triclinic Na₂Cd₁₂Se₂S₁₃ (space group P1), start: HSE06 / derived from G0W0 from HSE06 / E_g(G0W0) − E_g(HSE06): 0.66 eV